Computed values

Calculations on the (100) surface of Mn2Fe5Al in I4/mmm (9.7 Å film) with DFT (PBEsol) yield an average nearest-neighbor distance ⟨d_NN⟩ of 2.363 angstrom, a film thickness measured between the outermost atomic centers of 8.124 angstrom and a smallest interatomic separation of 2.295 angstrom. With DFT (r2SCAN), we obtain for the orthorhombic W2Ta3C5 (0 1 0) surface in Immm, orthorhombic (8.8 Å thick layer) an average nearest-neighbor distance ⟨d_NN⟩ of 2.142 angstrom, a film thickness measured between the outermost atomic centers of 7.186 angstrom and a smallest interatomic separation of 2.064 angstrom. Calculations on the cubic Nb4SbSe8 (0 0 1) surface in F-43m, cubic (5.3 Å thick layer) with DFT (r2SCAN) yield an average nearest-neighbor distance ⟨d_NN⟩ of 2.618 angstrom, a film thickness measured between the outermost atomic centers of 3.419 angstrom and a smallest interatomic separation of 2.567 angstrom. With DFT (PBEsol), we obtain for the monoclinic Zn3Ni4Mn2 (0 0 1) surface in C2/m, monoclinic (22.1 Å thick layer) an average nearest-neighbor distance ⟨d_NN⟩ of 2.460 angstrom, a film thickness measured between the outermost atomic centers of 21.11 angstrom and a smallest interatomic separation of 2.420 angstrom. Calculations on the hexagonal GaScMg (10-10) surface in P-62m, hexagonal (6.0 Å thick layer) with DFT (r2SCAN) yield an average nearest-neighbor distance ⟨d_NN⟩ of 2.688 angstrom, a film thickness measured between the outermost atomic centers of 4.417 angstrom and a smallest interatomic separation of 2.616 angstrom. With r2SCAN+D3(BJ), we obtain for a free-standing 2D crystal of rhombohedral Te2Se in R3m, rhombohedral (4 layers thick) an average nearest-neighbor distance ⟨d_NN⟩ of 2.892 angstrom, a vertical distance between the top and bottom atoms of 22.90 angstrom and a mean interlayer distance of 6.484 angstrom. With DFT (r2SCAN), we obtain for the (010) surface of CsAuClF2 in C2/m (9.8 Å film) an average nearest-neighbor distance ⟨d_NN⟩ of 2.249 angstrom, a film thickness measured between the outermost atomic centers of 9.097 angstrom and a smallest interatomic separation of 1.922 angstrom. With DFT (r2SCAN), we obtain for the tetragonal ordered SrMg0.5Zn0.5 (1 1 0) surface in P4/mmm, tetragonal (8.2 Å thick layer) an average nearest-neighbor distance ⟨d_NN⟩ of 3.344 angstrom, a film thickness measured between the outermost atomic centers of 5.628 angstrom and a smallest interatomic separation of 3.197 angstrom. With hybrid DFT (HSE06), we obtain for the wurtzite-derived Mg2SbN3 (1 0 0) surface (15.4 Å thick layer) an average nearest-neighbor distance ⟨d_NN⟩ of 1.990 angstrom, a film thickness measured between the outermost atomic centers of 13.54 angstrom and a smallest interatomic separation of 1.933 angstrom. Calculations on the orthorhombic Sn3Pd2Mg8 (1 0 0) surface in Cmmm, orthorhombic (4.3 Å thick layer) with DFT (r2SCAN) yield an average nearest-neighbor distance ⟨d_NN⟩ of 2.761 angstrom, a film thickness measured between the outermost atomic centers of 3.143 angstrom and a smallest interatomic separation of 2.686 angstrom. With r2SCAN+D3(BJ), we obtain for a free-standing 2D crystal of monoclinic Ti2TaHfSe8 in C2/m, monoclinic (2 layers thick) an average nearest-neighbor distance ⟨d_NN⟩ of 2.575 angstrom, a vertical distance between the top and bottom atoms of 9.315 angstrom and a mean interlayer distance of 6.160 angstrom. Calculations on the tetragonal Ni2PtFe (1 0 0) surface in I4/mmm, tetragonal (7.3 Å thick layer) with DFT (PBEsol) yield an average nearest-neighbor distance ⟨d_NN⟩ of 2.479 angstrom, a film thickness measured between the outermost atomic centers of 5.473 angstrom and a smallest interatomic separation of 2.440 angstrom.